Computed values

crystal	symmetry	case	theory	remark	largest lasting moment of a d shell in the paramagnet [μB]	largest instantaneous moment of a d shell [μB]
SrCu2B2O6	I4/mcm	Ba substituting for Sr, 1 in 4	PBEsol+DMFT	not the ground state	0.836	0.931